{"formula": "BaZn2Sb2", "sg": "Pnma, no. 62", "case": "K_{Ba}, 12.5% K", "xc": "HSE06 hybrid DFT", "calculated widest band gap in the vicinity of the Fermi level [eV]": 0.349, "calculated gap between the highest occupied and lowest unoccupied levels [eV]": 0.000}
{"formula": "UAgCu4", "sg": "F-43m, no. 216", "case": "Ta_{U}, 1 in 4", "xc": "DFT-LDA", "remark": "not the ground state", "D(E) averaged from about 0.4 eV below to about 0.4 eV above E_F [states/eV per atom]": 1.283, "spin polarisation near the Fermi level [%]": 63.62, "total magnetic moment per cell [μB]": 4.396, "highest spin magnetic moment among all atomic sites [μB]": 1.577}
{"formula": "Li4MoO5", "sg": "P-1, no. 2", "case": "P_{O} (site 2 of 5), 1 in 20", "xc": "r2SCAN meta-GGA", "remark": "doubtful: differences from other cells or methods may come from unequal k-meshes, smearings or other settings", "highest spin magnetic moment among all atomic sites [μB]": 0.440}
{"formula": "In4P3As", "sg": "P3m1", "case": "(11-20) surface, 4.2 Å film", "xc": "PBEsol+D3(BJ)", "remark": "doubtful: it includes the strain energy of another functional's geometry", "γ_surf [J m⁻²]": 0.76}
{"formula": "Ba3SrMg8", "sg": "R3m, no. 160", "case": "V_{Sr} (q = 0), 48-atom cell, from the pure elements", "xc": "WC", "remark": "doubtful: it includes the strain energy of another functional's geometry", "defect formation enthalpy ΔH_f [eV]": 2.12}
{"formula": "NiAuIn4", "sg": "P4/mmm", "case": "neutral In-on-Au antisite, 24-atom cell, from the pure elements", "xc": "DFT (PBEsol)", "defect formation enthalpy ΔH_f [eV]": 1.18}
{"formula": "(110)-oriented SrGaBi surface", "sg": "Pnma, no. 62", "case": "8.4 Å film", "xc": "MACE-MPA-0 (machine-learned potential)", "γ_surf [J m⁻²]": 0.47}
{"formula": "Mg2Rh5GaB2", "sg": "P4/mbm, no. 127", "case": "In_{Ga}, 1 in 4", "xc": "DFT (PBEsol)", "ΔE_sub [eV]": 1.13}
{"formula": "Mn2Ga", "sg": "I4/mmm, no. 139", "xc": "vdW-DF-cx", "calculated bandgap energy [eV]": 0.00, "experiment": "Mn2Ga (tetragonal DO22, I4/mmm): band gap 0 eV (a metal, no gap)"}
{"formula": "PtAg2", "sg": "P-3m1", "case": "(10-11) surface, 6.9 Å film", "xc": "MGGAC", "vacuum work function [eV]": 4.58}
{"formula": "(11-20)-oriented Mg2CdHgSe4 surface", "sg": "P3m1, no. 156", "case": "8.6 Å film", "xc": "N12", "ionization potential [eV]": 5.54}
{"formula": "Mg4Pt2GaGe", "case": "(11-20) film, about 11 Å thick (on the ordered crystal's own axes), with Ag for the outermost Mg", "xc": "HISS", "calculated bandgap energy [eV]": 0.00}